Simulation summary

a 5-layer stack of WSe2 in AbA BcB AbA BcB AbA stacking, sites lettered from the bottom, anions in capitals / DFT-LDA (remark: not checked against measurements) / interlayer distance between the facing atomic planes of layers 1 and 2 from the bottom: 3.078 Å / interlayer distance between the facing atomic planes of layers 2 and 3 from the bottom: 3.088 Å / interlayer distance between the facing atomic planes of layers 3 and 4 from the bottom: 3.088 Å / interlayer distance between the facing atomic planes of layers 4 and 5 from the bottom: 3.078 Å
5-layer stack of BN in Ab Bc Cb Ba Ab stacking, sites lettered from the bottom, anions in capitals / rev-vdW-DF2 (remark: not checked against measurements) / interlayer distance between the facing atomic planes of layers 1 and 2 from the bottom: 3.273 Å / interlayer distance between the facing atomic planes of layers 2 and 3 from the bottom: 3.275 Å / interlayer distance between the facing atomic planes of layers 3 and 4 from the bottom: 3.259 Å / interlayer distance between the facing atomic planes of layers 4 and 5 from the bottom: 3.288 Å